When wurtzite cadmium monoxide is calculated with AM05, the lowest optical-branch frequency at the BZ center (negative for an imaginary mode) is 55.81 cm-1. When PdPtIn2 in Fm-3m is calculated with HSE12s, the lowest optical-branch frequency at the BZ center (negative for an imaginary mode) is 82.56 cm-1.